With hybrid DFT (HSE06), we obtain for calcium selenate (110) (space group Cmce) (outermost layer O, subsurface O and CaSe, from the bulk band edges) an electron affinity of 3.28 eV.